Simulation summary

[r²SCAN] rhombohedral W3SeO12 [R-3, no. 148]: E_mix (ref. WO3 and SeO3, both R-3c) = 0.265 meV/atom